DFT results

Calculations on Pd₃TeS₂Se₃ (space group P3m1, No. 156) with r2SCAN+rVV10 (remark: doubtful: it includes the strain energy of another functional's geometry) yield an enthalpy of formation of -0.30 eV/atom.

Calculations on Ag₂InO₄ (space group I4₁/a, No. 88) with MACE-MPA-0 (machine-learned potential) yield an enthalpy of formation of -0.70 eV/atom.

With r2SCAN, we obtain for Si3Ge2C (space group Imm2) an enthalpy of formation of 0.15 eV/atom.

With HSE06, we obtain for SrLaPd₆Au₄ (space group Immm, No. 71) an enthalpy of formation of -0.64 eV/atom.

Calculations on BaCrNiAs₂ (space group I4̄m2, No. 119) with PET-OMat-S (machine-learned potential) yield an enthalpy of formation of -0.61 eV/atom.

With PET-MAD-S 1.6 (machine-learned potential), we obtain for Sc₃Zn₂Ge (space group P3̄m1, No. 164) an enthalpy of formation of -0.58 eV/atom.

Calculations on NiC₂N₂SeS (space group Cm, No. 8) with optB88-vdW yield an enthalpy of formation of 0.18 eV/atom.

Calculations on CdGe₂ZnO₄ (space group Pm, No. 6) with SCAN+rVV10 yield an enthalpy of formation of -1.34 eV/atom.